DFT results

orthorhombic Cu2GeSe3 in Imm2, (010) surface, 17.5 Å film by LDA -> work function 5.02 eV
GaInAuCa(100) in #12, slab thickness = 15.6 Å by GGA-PBEsol -> work function 3.20 eV
BaBi3 in Pm-3m, (111) surface, 11.7 Å film by HISS -> work function 3.25 eV
PtScMg, slab model of the (001) surface, around 8 Å in thickness, indices relative to the ordered structure's axes by HSE06 -> work function 3.37 eV